PBE+U gives CuAg3SO (R3m, rhombohedral) a direction-averaged hole mass mh (harmonic mean) of 0.479 m_0 and an enthalpy of mixing ΔH_mix from the P-43m end members Ag4SO and Cu4SO of -8.782 meV atom⁻¹.

PET-OMat-S+D3(BJ) (machine-learned potential) predicts that BiSb3I12 (R3) has a ΔHf of -0.70 eV per atom.

DFT-PBEsol predicts that S substituting for As (site 6 of 6) in InGaAs2 (Cm) (16.7% S) has a calculated HOMO-LUMO gap of 0.000 eV.

r²SCAN+D4 gives gallium sesquioxide(11-20) (R-3, rhombohedral) (7.6 Å film) a calculated band gap of 2.76 eV. Experimentally, bulk Ga2O3 (C2/m) has a band gap of 4.9 eV (direct).

DFT (r2SCAN) gives BC8 elemental tin a calculated band gap of 0.00 eV. Measurements on Sn (α (gray tin)) find a band gap of 0.0 eV.

DFT-PBEsol gives F(S) in Mg2SO (P4/mmm, tetragonal) (under +0.5% of biaxial strain in the (001) plane, 1 in 8) (remark: doubtful) a substitutional energy of -1.00 eV.

DFT (r2SCAN) gives S(N) (site 2 of 4) in Nb4WCN4 (P3m1, trigonal) (1 in 16) an average DOS within approximately ±0.4 eV of the Fermi level of 0.236 states/eV per atom.

PET-OMat-S (machine-learned potential) gives MgHf2N3I (P4/mmm, tetragonal) an isotropic shear modulus μ (Hill approximation) of 59.56 GPa, a Young's modulus E in the Hill approximation of 152.3 GPa, an elastic stiffness coefficient c11 of 293.9 GPa, an elastic stiffness coefficient c12 of 115.4 GPa, an elastic stiffness coefficient c13 of 41.62 GPa and an elastic stiffness coefficient c33 of 141.9 GPa.

DFT (LDA) predicts that a freestanding sheet of CdI2-type stannic selenide (3 layers) has a conduction band minimum below the vacuum level of 5.59 eV. As measured, SnSe2 (P-3m1) has an electron affinity of 5.18 eV (n-type).

PET-OMat-S+D3(BJ) (machine-learned potential) predicts that a sheet of alpha-TiNBr (Pmmn) (1 layer) has a cleaving energy of 0.29 J m⁻².

DFT-PBE predicts that WC-type tantalum(IV) carbide(11-20) (9.1 Å film) has a work function φ of 4.15 eV. In experiments on TaC (Fm-3m), the work function is 3.93 eV (298 K).

PET-OMAD-S (machine-learned potential) gives the Ir-Al-Ga compound Ir4AlGa3 (Im-3m, cubic) a ΔHf of -0.53 eV per atom.